vitreous TiSi2O6, one NO molecule, at one cell's bottleneck, in a ring of 2 Ti, 4 Si and 6 O atoms, centred 1.88 Å from the nearest atom of the undisturbed glass, closest contact N to O 2.46 Å | rev-vdW-DF2 on r²SCAN+rVV10 geometries (remark: not checked against measurements; a learned potential made the glass; the search can miss sites where the gas takes an electron or reacts) | barrier to permeation (highest point of the easiest path through the glass, relative to the free gas): 0.84 eV